Simulation summary

Calculations on CdO8RbS2 in P-3 with r2SCAN yield a calculated band gap in the semiconducting spin channel of 5.57 eV.
With r2SCAN+U+rVV10, we obtain for KCaMnBr6 in P-31c a calculated band gap in the semiconducting spin channel of 4.11 eV.
With r2SCAN, we obtain for Cu3O16P4V in Pm a calculated band gap in the semiconducting spin channel of 0.61 eV.
Calculations on DyRb4S8U3 in R-3m with r2SCAN+rVV10 (remark: 4f levels left out) yield a calculated band gap in the semiconducting spin channel of 3.10 eV.
With r2SCAN+U, we obtain for Ac3GaNi2O9 in P-3m1 a calculated band gap in the semiconducting spin channel of 2.67 eV.
Calculations on BaCl6CsNi in I-4m2 with r2SCAN+U+rVV10 yield a calculated band gap in the semiconducting spin channel of 2.46 eV.
With r2SCAN, we obtain for Eu2F5 in C2/c a calculated band gap in the semiconducting spin channel of 8.46 eV.
With r2SCAN+U, we obtain for EuF6LiV in C2/c a calculated band gap in the semiconducting spin channel of 8.08 eV.
Calculations on Cl9Cr2Rb3Sr in P-3m1 with r2SCAN+U+rVV10 yield a calculated band gap in the semiconducting spin channel of 5.67 eV.
Calculations on FeO10Pa4 in I4/m with r2SCAN yield a calculated band gap in the semiconducting spin channel of 0.18 eV.
With r2SCAN+U, we obtain for Cs2F12MgV3 in C2/m a calculated band gap in the semiconducting spin channel of 6.54 eV.
Calculations on Ca3Mn2O9Sb in P-1 with r2SCAN+U yield a calculated band gap in the semiconducting spin channel of 2.96 eV.
With r2SCAN+U, we obtain for Cu2F5Ni in Cmcm a calculated band gap in the semiconducting spin channel of 3.36 eV.
With r2SCAN+U+rVV10, we obtain for CsRb2Cu2Cl6 in C2/m a calculated band gap in the semiconducting spin channel of 4.57 eV.
With r2SCAN, we obtain for ClO8P2Pu in C2/m a calculated band gap in the semiconducting spin channel of 2.65 eV.
Calculations on CsUTe2F in P21/m with r2SCAN+rVV10 yield a calculated band gap in the semiconducting spin channel of 2.28 eV.